rev-vdW-DF2//r2SCAN+rVV10 gives the removal of one surface atom as GeCl2(g) on partially Cl-substituted Ge(110):H (one H per top Ge atom, 4.4 H nm⁻² exchanged for Cl) (1.36 nm² cell) (remark: not checked against measurements; an upper bound) a lowest removal energy found among the sites, with any ligands supplied by the surface of 2.64 eV.